compound & case & theory & remark & result \\
\hline
interstitial O near the Si(001)/HfSiO₄ interface & 0.8 Å into the Si from interface 2, the lower (001) face of Si against HfSiO4, bonded to 2 Si at charge 0, bonded to 1 Hf + 1 Si at charge -2 & DFT-r2SCAN & one site in one model; one charge is only metastable; its depth differs with its charge; the same calculation in HSE06 missed its lab check & Et − Ev (0/-1), Si 2.05 eV \\
interstitial H near the interface of Si2N2O on Si(001) & 1.0 Å into the Si from interface 1, bonded to 1 Si at charge +1, bonded to 1 Si at charge -1 & DFT-HSE06 & one site in one model; a metastable level; its depth differs with its charge; this method missed its lab check & Et − Ev (0/-1), Si 0.85 eV; E_CBM(Si) − ε(0/-1) 0.28 eV; Fermi level above the amorphous Si₂N₂O VBM at which charge states 0 and -1 have equal formation energy 2.35 eV; Ec − E(0/-1), amorphous Si₂N₂O 2.66 eV \\
Pt on the Si site near the interface of Si₄O₅N₂ on Si(001) & 3.4 Å into the Si from interface 1 & DFT-r2SCAN & one site in one model; one charge is only metastable & Et − Ev (+2/+1), Si -0.24 eV; Et − Ev (+1/0), Si -0.06 eV; Et − Ev (-1/-2), Si 1.04 eV \\
V_Si near the Si₃N₄/Si(111) interface & 0.7 Å into the Si from interface 1, at a site bonded to 1 N + 3 Si & DFT-r2SCAN & one site in one model; one charge is only metastable; a nearby site is lower; a lower state of another sort isn't counted; the same calculation in HSE06 missed its lab check & Et − Ev (-1/-2), Si 1.05 eV \\
Al on Si's site near the interface of SiO2 on Si(001) & 3.6 Å into the Si from interface 1 & HISS & one site in one model; the same calculation in HSE06 missed its lab check & Et − Ev (0/-1), Si 0.17 eV \\
O vacancy with added 2 H near the interface of Hf0.5Zr0.5O2/SiO2 on Si(001) & 0.1 Å into the amorphous Hf0.5Zr0.5O2 from interface 2, the first interface of SiO2 with Hf0.5Zr0.5O2 & HISS & one site in one model; one charge is only metastable; includes a wider rearrangement of the stack; its depth differs with its charge; the same calculation in HSE06 missed its lab check & Et − Ev (+2/+1), Si 2.19 eV; Et − Ev (+1/0), Si -1.39 eV \\
interstitial O near the Si(001)/HfO₂ interface & 0.9 Å into the amorphous HfO2 from interface 2, the lower (001) face of Si against HfO2, bonded to 1 Hf + 1 Si at charge 0, bonded to 1 Hf + 1 Si at charge -2 & DFT-HSE06 & one site in one model; a metastable level; its rebonding leaves an atom further out short of a bond; this method missed its lab check & Et − Ev (-1/-2), Si 0.17 eV; E_CBM(Si) − ε(-1/-2) 0.95 eV; Fermi level above the amorphous HfO₂ VBM at which charge states -1 and -2 have equal formation energy 3.01 eV; Ec − E(-1/-2), amorphous HfO₂ 2.54 eV \\
H-decorated P_Si near the (001) Si–Al₂O₃ interface & 3.2 Å into the Si from interface 1, the upper (001) face of Si against Al2O3 & DFT-HSE06 & one site in one model; a metastable level; the passivant doesn't stay bonded at the defect; this method missed its lab check & Et − Ev (+2/+1), Si 0.16 eV; Et − Ev (+1/0), Si 0.02 eV \\